Calculated properties

[r2SCAN-D4//ωB97X-D3(BJ)] the gas-phase dissociative ionization e⁻ + SiF2(OH)2 → SiF(OH)2⁺ + F + 2 e⁻ (remark: not checked against measurements): 0 K thermochemical limit for the reaction = 14.42 eV
[r2SCAN+rVV10] EtCOOH adsorbed on amorphous SiO2 with 4.1 Si-CH3 per nm², coverage 0.69 per nm², intact (remark: one small patch, and a learned potential made the glass; at best metastable, as a reacted form is lower in r2SCAN+rVV10): Bader net charge on the adsorbed molecule or its fragments = -0.01 e, vacuum level shift ΔE_vac due to adsorption = 0.16 eV